Calculated properties

When niobium on the scandium site in GaPtSc in P-6m2, #187 (1 in every 12 substituted) is calculated with MACE-MPA-0 (machine-learned potential), the substitution energy is 1.09 eV.

When ordered Mg₀.₂₅Cd₀.₂₅Zn₀.₅S in Cm, #8 is calculated with LDA, the theoretical band gap is 1.68 eV.

When the (311) surface plane of CrMo in Fd-3m, #227 (7.2 Å thick film) is calculated with WC, the work function Φ is 3.64 eV.

We ran HISS on the (0001) surface of Mg4In3 in P63/m (5.3 Å film) (remark: doubtful: it includes the strain energy of another functional's geometry) and found that its γ_surf is 0.51 J/m^2.

When neutral antisite nickel on the vanadium sublattice in NiPtV₆ in Pm-3, #200 (32-site supercell, all Δμ = 0 relative to the elemental phases) is calculated with HSE06 (remark: doubtful: it includes the strain energy of another functional's geometry), the formation enthalpy is 0.55 eV.

We ran HSE06+D3(BJ) on platinum on the silicon site in orthorhombic SiSe₂ in Ibam, #72 (1 in every 12 substituted) (remark: doubtful: it includes the strain energy of another functional's geometry) and found that its substitution energy is 2.67 eV.

We ran MS1 on the (001) surface of YScPd in Pnma (12.5 Å film) and found that its work function Φ is 2.75 eV.

We ran r²SCAN on CsGeSbBr₆ in P312, #149 (remark: doubtful) and found that its harmonic average of the effective mass of holes over crystal directions is 4.598 m0.